We ran r2SCAN-L on the Mg-La-Cd compound Mg$_4$LaCd [#123] (remark: doubtful) and found that its mean density of states in a window of roughly ±0.2 eV centred on E$_F$ is 0.475 states/eV per atom.

We ran r2SCAN+D4 on BaSiF$_6$ [#225] and found that its lowest q = 0 optical phonon frequency ν$_{opt}$ (minus sign if imaginary) is -37.06 cm-1, its ε$_∞$ (isotropic average) is 1.751, its long-wavelength index of refraction (isotropic average) is 1.323 and its double refraction (n$_e$ − n$_o$) is 0.000.

When TiSi$_2$S$_6$ [#162] is calculated with LDA, the heat of formation is -0.85 eV/atom.

When ZnReO3 [R-3] is calculated with HSE, the lowest q = 0 optical phonon frequency ν$_{opt}$ (minus sign if imaginary) is 163.9 cm-1.